Computed values

the oxidative addition reaction RhCl(CO) + SiH$_{2}$Cl$_{2}$ → Rh(SiH$_{2}$Cl)Cl$_{2}$(CO) in the gas phase was studied in ωB97X-D3(BJ), where its Rh Hirshfeld charge (first reactant) equals 0.40 e, its reacting Si-Cl bond distance in reactant 2 equals 2.04 Å, its MBO(Si–Cl) for the reacting bond in the second reactant equals 1.18 and its Si Hirshfeld charge (reactant 2) equals 0.35 e.
Within ωB97X-D3(BJ), the gas-phase oxidative addition Rh(hfac)(CO) + SiH4 → RhH(SiH3)(hfac)(CO) (hfac: hexafluoroacetylacetonate) is found to have a Rh Hirshfeld charge (first reactant) of 0.31 e, a reacting Si-H bond distance in reactant 2 of 1.48 Å, a MBO(Si–H) for the reacting bond in the second reactant of 0.96 and a Si Hirshfeld charge (reactant 2) of 0.29 e.